OH-terminated 4H-SiC(0001) (one OH per surface Si atom), etch step (*C)3Si(OH) + HF(g) + HF(g) → (*C)2SiF(OH) + *CH + HF(g) (HF breaking the Si-C back bond, with a second HF as the proton's relay), cell area 0.98 nm²; r²SCAN+rVV10 (remark: on the hexagonally stacked one of this polytype's two terraces); ZPE correction to Ea (adsorbed state → TS) -0.03 eV; change in zero-point energy from the separated reactants to the transition state 0.13 eV; zero-point energy correction to the co-adsorption energy of the two reactant molecules 0.16 eV; ZPE contribution to the overall reaction energy (reactants and products both separated) 0.11 eV
Si(110) slab with H atoms on the remaining surface sites, band of the bend of SiH bonded to three Si (the higher in wavenumber of 2 such; 2 modes per cell) at the reacting site after the step Si2H6(g) → SiH3* + SiH3* (at two bonded surface atoms (bare Ge and bare Ge)), 1.3 nm² surface cell; PBEsol (remark: the product may have lower forms); intensity-weighted harmonic frequency ΣI_iω_i/ΣI_i 607 cm^-1
Ru monomer at a triangular-microfacet B step of Ru(0001) with every third edge atom replaced by W; RPBE (remark: the same calculation in r2SCAN+rVV10 missed its lab check on barriers; the added element's arrangement is assumed); hop barrier on the terrace at the top of the step 0.674 eV; Ed for hopping along the lower side of the step edge 0.712 eV; Ea for step descent by hopping (initial state at the upper step edge) 0.588 eV; ESB for a descending hop (descent transition state relative to terrace transition state) -0.165 eV; exchange barrier for interlayer transport down the step, measured from the upper-edge site 0.868 eV; Ehrlich–Schwoebel barrier for exchange (step-descent saddle energy minus terrace saddle energy) 0.115 eV
gaseous Hf(OtBu)2, name: bis(tert-butoxo)hafnium; B2GP-PLYP-D3(BJ)//ωB97X-D3(BJ) (remark: not checked against measurements); first vertical ionization energy 6.23 eV; adiabatic ionization energy (AIE) 5.86 eV; adiabatic electron affinity (EA_a) 0.12 eV; vertical electron detachment energy of the anion 0.36 eV
C2H6 adsorbed on amorphous HfO2 with 6.7 OH per nm², coverage 0.84 per nm², intact; r²SCAN+rVV10 (remark: one small patch, and a learned potential made the glass); q_ads (Bader, net) -0.02 e; vacuum level shift ΔE_vac due to adsorption 0.03 eV
Mo/1H-MoS2 free-standing monolayer with a four-S vacancy cluster made of two adjacent empty columns (one Mo atom); HSE06+rVV10 on r²SCAN+rVV10 geometries (remark: the same calculation in r2SCAN+rVV10 missed its lab check; a lower path may be missing); energy of the transition state for crossing the sheet, with the free atom as zero -2.89 eV; energy change from an adatom on the pristine sheet to the transition state for crossing the sheet -1.68 eV
low-density a-InGaZnO4 model with ρ = 4.75 g·cm⁻³, O atom (bonded to 2 Ga and 1 Zn; 2.50 Å from the defect) at interstitial H (charge -1; as a hydroxyl; nearest metals Zn at 2.5 Å, In at 2.8 Å, Ga at 2.9 Å, In at 2.9 Å and Ga at 3.5 Å); LAK on r²SCAN geometries (remark: such values missed their lab check; a learned potential made the glass; it may ionize in a larger cell; metals trap two of the electrons, and in HSE06 such forms are almost never as stable as charge +1; includes a lasting rearrangement of the glass); ¹⁷O quadrupole coupling C_Q (eQV_zz/h) 3.12 MHz
atomic Cl adsorbed on amorphous Si3N4 with 4.3 NH2 and 4.3 NH per nm², at an adsorbate coverage of 0.86 per square nanometre; r²SCAN+rVV10 (remark: not checked against measurements; one small patch, and a learned potential made the glass; the surface is metastable, as it has a lower form; a bond of the surface opens); adsorbate binding energy Eb (more negative = stronger binding) -2.45 eV; adsorption energy using one-half the total energy of free Cl2 as the zero -1.14 eV